formula	symmetry	case	functional	electron band mass [m₀]
trigonal ZrSeS	#156	carriers: electrons	HSE06 with spin-orbit coupling where it matters, over all directions	0.67